DFT results

Co4Se4Br3Cl (P1) was studied in r²SCAN+rVV10, where its volumetric mass density equals 5.645 g/cc, its mean distance to the closest neighbouring atom equals 2.360 Å, its a-axis length equals 6.737 Å, its b equals 6.819 Å, its cell parameter along the c axis equals 6.874 Å and its avg. distance from Br to its 3 NNs equals 2.479 Å.